PBEsol gives TaHfF6 in Fm-3m, no. 225 (remark: doubtful: a missing or small moment may come from starting with too little spin, or none; without LO-TO splitting) a top optical phonon of 541 cm⁻¹. MACE-MPA-0 (machine-learned potential) gives TiW2Pt2Al3 in P4mm (remark: without LO-TO splitting) a top optical phonon of 310 cm⁻¹. r2SCAN predicts that Cu3Au-type Cu3Pt (under biaxial strain of +2.4% in the (001) plane) (remark: without LO-TO splitting) has a top optical phonon of 233 cm⁻¹. PBEsol predicts that CaZrN2 in R-3m (at 4 GPa) (remark: without LO-TO splitting) has a top optical phonon of 618 cm⁻¹. r2SCAN+D3(BJ) gives BiGaCl6 in P312, no. 149 (remark: without LO-TO splitting) a top optical phonon of 276 cm⁻¹. r2SCAN predicts that ZrHfO4 in P-4m2, no. 115 (+1.5% shear deformation between [001] and [110]) (remark: without LO-TO splitting) has a top optical phonon of 667 cm⁻¹. SevenNet-l3i5 (machine-learned potential) gives SrRuFeB2 in I-4m2 (remark: without LO-TO splitting) a top optical phonon of 534 cm⁻¹. PET-OMAD-S+D3(BJ) (machine-learned potential) predicts that ZrSSe in P2_1/m, no. 11 (under biaxial strain of -0.75% in the (100) plane) (remark: without LO-TO splitting) has a top optical phonon of 329 cm⁻¹. PBEsol predicts that TaKF6 in R-3, no. 148 (lattice fixed to that of TlTaF6) (remark: without LO-TO splitting) has a top optical phonon of 669 cm⁻¹. PBEsol gives MgTe in P42/mnm (remark: without LO-TO splitting) a top optical phonon of 274 cm⁻¹. HSE06 gives V2Pt in Fmmm (on the lattice of V2Ni) (remark: without LO-TO splitting) a top optical phonon of 392 cm⁻¹. r2SCAN gives Ga5SbAs4 in I-4, no. 82 (remark: without LO-TO splitting) a top optical phonon of 261 cm⁻¹. PBEsol predicts that In2Ni3Ca in P6/mmm, no. 191 (remark: without LO-TO splitting) has a top optical phonon of 268 cm⁻¹. vdW-DF-C09 predicts that Mg2Al2S2Se3 in P-3m1 (-4.5% uniaxial strain along [1-100]) (remark: without LO-TO splitting) has a top optical phonon of 567 cm⁻¹. PBEsol gives AuInS2 in I-42d (remark: without LO-TO splitting) a top optical phonon of 305 cm⁻¹. r2SCAN gives PdPt6Ti in P4/mmm, no. 123 (remark: without LO-TO splitting) a top optical phonon of 197 cm⁻¹.